Computed values

* Co4Be3Ge (space group Im-3m), (110) surface, slab: large: r²SCAN Cl adsorption energy (r2SCAN) -1.83 eV, energy of adsorption of OH (r²SCAN meta-GGA) -1.38 eV, r2SCAN adsorption energy of Cl relative to that of OH -0.44 eV
* Zn2Al2Se5 (space group Cmc21): r²SCAN net magnetization 0.00 Bohr magnetons per atom
* orthorhombic Re3InAs5Te (space group Fmm2, orthorhombic): r2SCAN+rVV10 ρ 10.89 g/cm³, ΔE vs. competing phases 170 meV per atom, atomization energy per atom 4.45 eV/atom, Fermi-level density of states 0.05 per eV per atom
* Sr11GdBi11Cu12MgS36 (space group Pm), (101) surface: r²SCAN surface energy γ 0.44 J m⁻²
* tetragonal CmSiO4 (space group I4_1/amd, tetragonal): r²SCAN ΔEf -2.97 eV/atom
* La4PdCu2Si3HCl (space group R3m): r²SCAN ρ 5.95 g/cm³, ΔE vs. competing phases -13 meV per atom, atomization energy per atom 4.78 eV/atom, Fermi-level density of states 0.31 per eV per atom
* triclinic Na5In2Ga3O10 (space group P-1, triclinic): HSE06 calculated E_gap 4.29 eV
* tetragonal KLaIn2Pb2 (space group I4/mmm, tetragonal): r2SCAN+rVV10 ρ 7.70 g/cm³, ΔE vs. competing phases 71 meV per atom, atomization energy per atom 3.22 eV/atom, Fermi-level density of states 0.59 per eV per atom
* orthorhombic NaAlO2 (space group Pna2_1, orthorhombic): r²SCAN shear modulus 47 GPa, Young's modulus of elasticity 119 GPa
* rhombohedral ScZnAsS (space group R3m, rhombohedral): HSE06+D3 calculated E_gap 0.38 eV
* rhombohedral CuZnRhO3(01-12) slab (space group R3m, rhombohedral): r²SCAN (remark: may be polar) surface energy γ 1.65 J m⁻²
* orthorhombic AgAl3AsPS2 (space group Pmc2_1, orthorhombic), carriers: holes: HSE06 with spin-orbit coupling where it matters, at 300 K hole density-of-states effective mass (HSE06) 0.97 m0
* triclinic K4Ta2Se9 (space group P1, triclinic): G0W0 from r2SCAN (with r2SCAN's spin-orbit coupling added) calculated direct bandgap Eg,dir (G0W0 with SOC) 3.12 eV, lowest direct bandgap relative to the fundamental bandgap (one-shot GW with spin-orbit interaction) 0.11 eV
* Sc5RhPd3Cu (space group P4/nmm): r²SCAN shear modulus 37 GPa, Young's modulus of elasticity 102 GPa
* Y11ThTa3TcO28 (space group P1): r²SCAN shear modulus 86 GPa, Young's modulus of elasticity 217 GPa
* tetragonal LuScPd (space group I4_122, tetragonal): r²SCAN net magnetization 0.00 Bohr magnetons per atom